First-principles data

We ran optB88-vdW on tetragonal Al5Ir4Ta [P4/mmm] (remark: doubtful: it includes the strain energy of another functional's geometry) and found that its E_form is -0.8 eV atom⁻¹.

We ran LDA on FeCo3Pt2 [P2/m] (remark: doubtful: it includes the strain energy of another functional's geometry) and found that its E_form is 0.0 eV atom⁻¹.

We ran r²SCAN+D3(BJ)-ATM on tetragonal Ga2ZnPd4Sc [P4/mmm] and found that its E_form is -0.7 eV atom⁻¹.

We ran TM on monoclinic VMoSi2 [P2/m] and found that its E_form is -0.3 eV atom⁻¹.

When Y3AuAl3Si2 [P-62m] is calculated with optB88-vdW, the E_form is -0.7 eV atom⁻¹.

We ran r²SCAN+rVV10 on orthorhombic MnZr2B4 [Immm] and found that its E_form is -0.5 eV atom⁻¹.

When La2AuAl7 [P4mm] is calculated with vdW-DF-C09, the E_form is -0.5 eV atom⁻¹.

We ran GGA-PBEsol on monoclinic GeSi3C3Sn [Cm] and found that its E_form is 0.3 eV atom⁻¹.

When cubic MnIrZrMg [F-43m] is calculated with PET-OMat-S (machine-learned potential), the E_form is -0.3 eV atom⁻¹.

When tetragonal barium calcium tungstate (Ba2CaWO6) [I4/m] is calculated with LDA, the E_form is -3.2 eV atom⁻¹.

When CuAt [F-43m] is calculated with HSE, the E_form is -0.5 eV atom⁻¹.

When trigonal Cu4Cd2S3Se3 [P3m1] is calculated with rVV10 (remark: doubtful: it includes the strain energy of another functional's geometry), the E_form is -0.3 eV atom⁻¹.